{"compound": "SnIn2CuO6", "space_group": "P-6m2", "method": "MACE-MPA-0 (machine-learned potential)", "remark": "without LO-TO splitting", "ω_max(Γ) [cm^-1]": 590}